Calculated properties

When the (010) surface of Ba2Au6AgZn [C2/m] (6.9 Å film) is calculated with r²SCAN (remark: doubtful), the density of states within about 0.2 eV of the Fermi level is 0.287 states/eV per atom. When tetragonal Ti₈Nb [I4/mmm, no. 139] is calculated with GGA-PBEsol, the density of states within about 0.2 eV of the Fermi level is 1.603 states/eV per atom, the shear modulus (Hill average) is 28.46 GPa, the Young's modulus (Hill average) is 79.21 GPa, the elastic constant C11 is 171.4 GPa, the elastic constant C12 is 79.71 GPa and the elastic constant C13 is 116.0 GPa. We ran r²SCAN on the (100) surface of monoclinic Sr₃PdCu [P2₁/m, no. 11] (d_slab = 14.1 Å) and found that its density of states within about 0.2 eV of the Fermi level is 0.487 states/eV per atom. When the (100) surface of monoclinic La₂Rh₂In₃ [C2/m, no. 12] (d_slab = 9.4 Å) is calculated with GGA-PBEsol, the density of states within about 0.2 eV of the Fermi level is 0.796 states/eV per atom. We ran WC on the (112̄0) surface of hexagonal ScAl₂ [P6/mmm, no. 191] (d_slab = 11.1 Å) (remark: doubtful) and found that its density of states within about 0.2 eV of the Fermi level is 0.566 states/eV per atom. We ran r²SCAN on the (100) surface of Ti4Al [Imma] (4.4 Å film) and found that its density of states within about 0.2 eV of the Fermi level is 2.021 states/eV per atom. When La2PtAs [Cmcm] is calculated with GGA-PBEsol, the density of states within about 0.2 eV of the Fermi level is 0.709 states/eV per atom. We ran GGA-PBEsol on Ta6Nb [C2/m] and found that its density of states within about 0.2 eV of the Fermi level is 1.337 states/eV per atom. We ran optB86b-vdW on tetragonal ordered ScAs₀.₅Sb₀.₅ [P4/mmm, no. 123] and found that its density of states within about 0.2 eV of the Fermi level is 0.143 states/eV per atom. We ran HSE on the (100) surface of tetragonal La₂ScTe₂S₂ [I4/mmm, no. 139] (d_slab = 9.5 Å) and found that its density of states within about 0.2 eV of the Fermi level is 0.443 states/eV per atom. When the (100) surface of orthorhombic IrPdGe₂ [Pmn2₁, no. 31] (d_slab = 10.9 Å) is calculated with HSE, the density of states within about 0.2 eV of the Fermi level is 0.239 states/eV per atom. We ran optPBE-vdW on tetragonal V₅W₄Cr [P4/mmm, no. 123] and found that its density of states within about 0.2 eV of the Fermi level is 0.858 states/eV per atom.